First-principles data

Task: estimate the r2SCAN+rVV10 result for a surface Hf atom (bonded to 6 O, and to O of the adsorbate; 1.6 Å below the adsorbate-free surface's top heavy atom) beside the adsorbed product of the step O-H* + O-Hf(OH)3* → (O)2Hf(OH)2* + H2O (earlier: HfCl4 binds at O-H and loses Cl as HCl, then H2O replaces the grafted group's Cl with OH, releasing HCl (three times)) on hydroxylated monoclinic HfO2(-111), with 2.3 terminal OH and 2.3 bridging OH per nm² (coverage 0.76 per nm²) (remark: the product may have lower forms).
Answer: shortest Hf-O bond distance 2.04 Å, longest Hf–O bond length 2.32 Å and Hf(surface)-O(adsorbate) bond distance 2.30 Å